Within r²SCAN+rVV10, amorphous tin indium tungsten oxide (Sn0.47In0.44W0.09O1.87) (remark: a learned potential made the glass) is found to have a density of 6.734 g cm⁻³, an E-modulus of 109 GPa, an average cation CN of 5.68, a mean bond distance of 2.088 Å and an energy of formation ΔEf of -1.82 eV atom⁻¹.

Fe-Hf-B amorphous alloy (20 at.% Hf and 19 at.% B, balance Fe) was studied in r²SCAN (remark: a learned potential made the glass), where its density equals 9.607 g cm⁻³, its mean bond distance equals 2.592 Å and its energy of formation ΔEf equals -0.0496 eV atom⁻¹.

Within r²SCAN+rVV10, a-Ge-Se-As (36 at.% Se and 24 at.% As, balance Ge) (remark: a learned potential made the glass) is found to have a density of 4.738 g cm⁻³, an E-modulus of 33.4 GPa, a mean coordination number ⟨r⟩ of 3.03, a mean bond distance of 2.455 Å and an energy of formation ΔEf of -0.0557 eV atom⁻¹.

a-Se-Si (42 at.% Si, balance Se) was studied in r²SCAN+rVV10 (remark: a learned potential made the glass), where its density equals 3.137 g cm⁻³, its E-modulus equals 18.7 GPa, its mean coordination number ⟨r⟩ equals 2.85, its mean bond distance equals 2.307 Å and its energy of formation ΔEf equals -0.328 eV atom⁻¹.

Within r²SCAN+rVV10, a-ITZO (In:Zn:Sn = 66:19:15) (remark: a learned potential made the glass) is found to have a density of 6.583 g cm⁻³, an E-modulus of 105 GPa, an average cation CN of 5.33, a mean bond distance of 2.116 Å and an energy of formation ΔEf of -1.74 eV atom⁻¹.

Within r²SCAN+rVV10, amorphous hafnium aluminum magnesium oxide (Hf0.66Al0.23Mg0.11O1.775) (remark: a learned potential made the glass) is found to have a density of 7.918 g cm⁻³, an E-modulus of 156 GPa, an average cation CN of 5.87, a mean bond distance of 2.047 Å and an energy of formation ΔEf of -3.56 eV atom⁻¹.

a-AlBON (26 at.% Al, 16.6 at.% B, 44.2 at.% O and 13.2 at.% N) was studied in r²SCAN+rVV10 (remark: a learned potential made the glass), where its density equals 2.734 g cm⁻³, its E-modulus equals 132 GPa, its average cation CN equals 3.88, its mean bond distance equals 1.699 Å and its energy of formation ΔEf equals -2.50 eV atom⁻¹.

Co-Fe-B amorphous alloy (39 at.% Fe and 19 at.% B, balance Co) was studied in r²SCAN (remark: a learned potential made the glass), where its density equals 7.869 g cm⁻³, its mean coordination number ⟨r⟩ equals 12.2, its mean bond distance equals 2.446 Å and its energy of formation ΔEf equals 0.00977 eV atom⁻¹.

Within r²SCAN+rVV10, a-S-Si-Ge (35 at.% Si and 26 at.% Ge, balance S) (remark: a learned potential made the glass) is found to have a density of 2.867 g cm⁻³, an E-modulus of 47.6 GPa, a mean coordination number ⟨r⟩ of 3.21, a mean bond distance of 2.302 Å and an energy of formation ΔEf of -0.213 eV atom⁻¹.

amorphous gallium zinc tin oxide (Ga0.63Zn0.32Sn0.05O1.365) was studied in r²SCAN+rVV10 (remark: a learned potential made the glass), where its density equals 5.315 g cm⁻³, its E-modulus equals 101 GPa, its average cation CN equals 4.49, its mean bond distance equals 1.929 Å and its energy of formation ΔEf equals -1.86 eV atom⁻¹.

amorphous aluminum silicon zirconium oxide (Al0.62Si0.32Zr0.06O1.69) was studied in r²SCAN+rVV10 (remark: a learned potential made the glass), where its density equals 2.928 g cm⁻³, its E-modulus equals 112 GPa, its average cation CN equals 4.41, its mean bond distance equals 1.779 Å and its energy of formation ΔEf equals -3.12 eV atom⁻¹.

amorphous hafnium tungsten oxide (Hf0.6W0.4O2.4) was studied in r²SCAN+rVV10 (remark: a learned potential made the glass), where its density equals 7.270 g cm⁻³, its E-modulus equals 79.1 GPa, its average cation CN equals 5.82, its mean bond distance equals 2.008 Å and its energy of formation ΔEf equals -3.00 eV atom⁻¹.